Simulation summary

Formula & Case & Theory & Remark & Result \\
\hline
aqueous cleavage of the Si-O bond of Si(C3H7)(OH)2-OSiH3 (a cluster model of a low-k film or a silane's monolayer) by water (helped by H3PO4) & extra explicit waters: 3, etchant: 1 M, mechanism: associative & ωB97M-V/C-PCM//B3LYP-D4 & this method missed its lab check & Gibbs energy of the reactant complex relative to the separated reactants (25 °C) 34.7 kJ/mol; Gibbs energy of the first transition state relative to the separated reactants (Si-O forms, 25 °C) 88.6 kJ/mol; Gibbs energy of the intermediate relative to the separated reactants (adduct, 25 °C) 82.1 kJ/mol; Gibbs energy of the second transition state relative to the separated reactants (Si-O breaks and 2 H transfers, 25 °C) 93.7 kJ/mol; Gibbs energy of the product complex relative to the separated reactants (25 °C) 56.8 kJ/mol \\
Si–O bond cleavage in Si(OH)2F-OSi(OH)3 (a cluster model of SiO2) by H2SO4 in aqueous solution & 3 extra explicit H2O, [preassociated etchant] = 1 M, associative mechanism & LC-ωPBE-D3(BJ)/SMD//B3LYP-D4 & this method missed its lab check & Gibbs energy of the reactant complex relative to the separated reactants (25 °C) 8.6 kJ/mol; Gibbs energy of the first intermediate relative to the separated reactants (adduct, 25 °C) 46.9 kJ/mol; Gibbs energy of the second transition state relative to the separated reactants (H transfer, 25 °C) 70.9 kJ/mol; Gibbs energy of the second intermediate relative to the separated reactants (adduct, 25 °C) 70.5 kJ/mol; Gibbs energy of the third transition state relative to the separated reactants (Si-O breaks, 25 °C) 73.3 kJ/mol; Gibbs energy of the product complex relative to the separated reactants (25 °C) 44.1 kJ/mol \\
the aqueous cleavage of the Ge-H bond of GeH(GeH3)2-H (a cluster model of germanium) by F⁻ & 6 further explicit waters, etchant at 1 mol/L, direct path with no adduct & r2SCAN-D4/SMD//B3LYP-D4 & this method missed its lab check & Gibbs energy of the reactant complex relative to the separated reactants (25 °C) 23.4 kJ/mol; Gibbs energy of the transition state relative to the separated reactants (Ge-F forms, Ge-H breaks and H transfer, 25 °C) 144.3 kJ/mol; Gibbs energy of the product complex relative to the separated reactants (25 °C) 46.9 kJ/mol \\
wet-etch step in which aqueous HF2⁻ and NH4⁺ together break the Si-O bond of the SiO2 model Si(OSiH3)2F-OSiH3 & 3 extra explicit H2O, [preassociated etchant] = 1 M, associative mechanism & PBE0-D3(BJ)/SMD//B3LYP-D4 & this method missed its lab check & Gibbs energy of the reactant complex relative to the separated reactants (25 °C) 38.3 kJ/mol; Gibbs energy of the first transition state relative to the separated reactants (Si-F forms, 25 °C) 50.4 kJ/mol; Gibbs energy of the intermediate relative to the separated reactants (adduct, 25 °C) 17.2 kJ/mol; Gibbs energy of the second transition state relative to the separated reactants (Si-O breaks and H transfer, 25 °C) 60.4 kJ/mol; Gibbs energy of the product complex relative to the separated reactants (25 °C) 13.2 kJ/mol \\